{"formula": "CaAu", "sg": "Cmcm, orthorhombic", "xc": "anisotropic Eliashberg theory in PBEsol", "Tc obtained by solving the anisotropic Eliashberg equations [K]": 0.0}
{"formula": "Ba4AgPbP", "sg": "P4/mmm, tetragonal", "xc": "anisotropic Eliashberg theory in PBEsol", "Tc obtained by solving the anisotropic Eliashberg equations [K]": 0.0}
{"formula": "LiZr3P4", "sg": "I4/mmm, tetragonal", "xc": "anisotropic Eliashberg theory in PBEsol", "Tc obtained by solving the anisotropic Eliashberg equations [K]": 0.2}
{"formula": "ScPd3H", "sg": "Pm-3m, cubic", "xc": "anisotropic Eliashberg theory in PBEsol", "Tc obtained by solving the anisotropic Eliashberg equations [K]": 0.0}
{"formula": "MgAl2", "sg": "Immm, orthorhombic", "xc": "anisotropic Eliashberg theory in PBEsol", "Tc obtained by solving the anisotropic Eliashberg equations [K]": 1.4}
{"formula": "Ra7BaPt", "sg": "I4mm, tetragonal", "xc": "anisotropic Eliashberg theory in PBEsol", "Tc obtained by solving the anisotropic Eliashberg equations [K]": 0.0}
{"formula": "ZrNb3C4", "sg": "P-3m1, trigonal", "xc": "anisotropic Eliashberg theory in PBEsol", "Tc obtained by solving the anisotropic Eliashberg equations [K]": 15.9}
{"formula": "LaPd2Ga3", "sg": "P6/mmm, hexagonal", "xc": "anisotropic Eliashberg theory in PBEsol", "Tc obtained by solving the anisotropic Eliashberg equations [K]": 1.6}
{"formula": "Rh3SnH", "sg": "Pm-3m, cubic", "xc": "anisotropic Eliashberg theory in PBEsol", "Tc obtained by solving the anisotropic Eliashberg equations [K]": 0.3}
{"formula": "PdIn", "sg": "Pm-3m, cubic", "xc": "anisotropic Eliashberg theory in PBEsol", "Tc obtained by solving the anisotropic Eliashberg equations [K]": 1.1, "measured": "superconducting temperature 0.7 K (B2)"}
{"formula": "rhombohedral CaC6", "xc": "anisotropic Eliashberg theory in PBEsol", "Tc obtained by solving the anisotropic Eliashberg equations [K]": 11.7, "measured": "superconducting temperature 11.5 K"}
{"formula": "ThBN", "sg": "Cmcm, orthorhombic", "xc": "anisotropic Eliashberg theory in PBEsol", "Tc obtained by solving the anisotropic Eliashberg equations [K]": 0.0}